According to r2SCAN meta-GGA, GaInTe$_6$W$_6$ (Pm, No. 6) has a bulk modulus of 33 GPa.
According to r2SCAN meta-GGA, AlCoLa (C2/m, No. 12) has a bulk modulus of 60 GPa.
At the r2SCAN+rVV10 level, Ge$_2$Pd$_6$Te (P-62c, No. 190) shows a bulk modulus of 155 GPa.
At the r2SCAN meta-GGA level, Ge$_2$RhY (Cmcm, No. 63) shows a bulk modulus of 116 GPa.
According to r2SCAN+U, Cu$_2$NiO$_4$ (C2/c, No. 15) has a bulk modulus of 148 GPa.
According to r2SCAN meta-GGA, CoCuPt$_2$ (P4/mmm, No. 123) has a bulk modulus of 213 GPa.
According to r2SCAN+rVV10, B$_2$HfMgO$_6$ (R-3, No. 148) has a bulk modulus of 157 GPa.
At the r2SCAN+U+rVV10 level, MoNiO$_9$V$_2$ (C2/m, No. 12) shows a bulk modulus of 71 GPa.
According to r2SCAN meta-GGA, Pd5AlTe2 (I4/mmm) has a bulk modulus of 33 GPa.
At the r2SCAN+U level, CuNiO$_2$ (I4$_1$/amd, No. 141) shows a bulk modulus of 188 GPa.
According to r2SCAN meta-GGA, BeFe$_{10}$Zn (P4/mmm, No. 123) has a bulk modulus of 162 GPa.
At the r2SCAN+U level, PbV2O7 (P-31c) shows a bulk modulus of 28 GPa.
At the r2SCAN+rVV10 level, CsSb$_3$Th$_2$ (P-3m1, No. 164) shows a bulk modulus of 40 GPa.
According to DFT (PBEsol), In$_2$Mg$_3$O$_{12}$Si$_3$ (Pnma, No. 62) has a bulk modulus of 109 GPa.
At the r2SCAN+rVV10 level, tantalum triselenide (P2$_1$/m, No. 11) shows a bulk modulus of 49 GPa.
At the r2SCAN+rVV10 level, KCa2Zn2C6Cl (P3m1) shows a bulk modulus of 74 GPa.